[DFT-r2SCAN] HoCoSi(1 0 1) surface (Pnma): surface energy σ = 1.27 J m⁻²
[DFT-r2SCAN] VWMo (P3m1), (11-21) surface: surface energy σ = 3.58 J m⁻²
[DFT-r2SCAN] HfTi2Nb4Mo (R3m), (11-20) surface: surface energy σ = 2.11 J m⁻²
[DFT-r2SCAN] FePtAl2(2 1 1) surface (P4/mmm): surface energy σ = 1.82 J m⁻²